When K adatom on free-standing O-doped 1H-TaS2 monolayer (one upper-face S replaced by O) (adsorption geometry, approach from the underside) is calculated with rev-vdW-DF2, the Bader charge of K is 0.88 e, the Hirshfeld moment of K is 0.00 μB, the net spin moment is 0 μB and the shortest K-S distance is 3.04 Å.